Simulation summary

compound, symmetry, method, result
CaTi2O4-type iron chromite, -, r2SCAN+U, electron density of states mass 2.8 m_e; effective density of conduction states at 300 K 1.2e+20 per cm³; distance to the next conduction band of its spin 0.06 eV; hole mass 7.4 m_e; hole density of states mass 11 m_e; effective density of valence states at 300 K 9e+20 per cm³
TaPd12Ga3, P4/mmm, r2SCAN, interband ε2 (3 eV) 17; interband ε2 (5 eV) 6.3
SrPd3Ag2, P6/mmm, r2SCAN, states at the Fermi level per eV per atom of its element (Sr 4d) 0.16; states at the Fermi level per eV per atom of its element (Pd 4d) 0.38; states at the Fermi level per eV per atom of its element (Ag 4d) 0.037
Cu2CoTeO6, C2/c, r2SCAN+U, density 6.07 g/cm³